compound & symmetry & theory & remark & mixing energy relative to NbSnS$_4$ and NbSnSe$_4$ in the P2/m structure [meV atom⁻¹] \\
\hline
SnNbSeS$_3$ & Pm, no. 6 & MACE-MPA-0 (machine-learned potential) & doubtful: it includes the strain energy of another functional's geometry & -9.754 \\